Simulation summary

Crystal & Symmetry & Case & Method & Result \\
\hline
orthorhombic ordered Mg$_{0.5}$Cd$_{0.5}$S$_{0.25}$Te$_{0.75}$ & #25 & - & DFT (PBEsol) & formation energy -0.68 eV/atom \\
hexagonal CsAgS & #194 & - & PBEsol+D3(BJ) & electron effective mass 0.13 m_e \\
beta-lutetium pyrosilicate & - & under 12 GPa pressure & r2SCAN meta-GGA & longest distance from O to its first shell of neighbours 1.616 Å; change in volume -6.966 % \\
RuNiCuAl2 & I4mm & +2.4% uniaxial strain along [110] & HSE06 hybrid DFT & calculated band gap 0.00 eV \\
monoclinic SnGeSi & #8 & - & r2SCAN meta-GGA & volume 25.5 Å³/atom \\
Al3AsSb2 & P3m1 & at 0.5 GPa & EV93 & calculated band gap 0.79 eV \\
Heusler ScCu$_{2}$In & - & ε$_{biax}$ = +2% in the (001) plane, all other strains zero & DFT (PBEsol) & density of states within about 0.2 eV of the Fermi level 0.383 states/eV per atom; mean Fermi velocity 5.872 10⁵ m/s; energy relative to the unstrained cell 9.108 meV/atom; mean in-plane stress, positive in tension 4.358 GPa \\
rhombohedral LaCa & #166 & - & r2SCAN meta-GGA & resistivity times mean free path, ρλ (in the basal plane) 10.88 10⁻¹⁶ Ω m²; resistivity times mean free path, ρλ (along c) 14.50 10⁻¹⁶ Ω m² \\